Computed values

Formula	Case	Theory	Remark	Result
a-InGaZnO4 (6.9 OH/nm²)	band of the symmetric C-H stretch of CH3 bonded to Si (3 modes per cell) at the reacting site after the step O-H* + SiMe3(NMe2) → O-SiMe3* + HNMe2, 1.2 nm² cell	DFT (PBEsol)	one small patch, and a learned potential made the glass; the product may have lower forms	mean length of the stretching bonds 1.105 Å
amorphous SiO2 with 4.1 OH per nm²	band of the Ru-C stretch of CH bonded to two C and Ru (the higher in wavenumber of 2 such; 2 modes per cell) at the reacting site before the step O-H* + O-Ru(EtCp)* → (O)2Ru* + EtCpH (earlier: Ru(EtCp)(dmpd) binds at O-H and loses dmpd as Hdmpd; dmpd = 2,4-dimethylpentadienyl), 1.5 nm² cell	r2SCAN+rVV10	one small patch, and a learned potential made the glass	mean length of the stretching bonds 2.096 Å; Cartesian force constant between the bond's two atoms (along the bond) 9.5 eV/Å²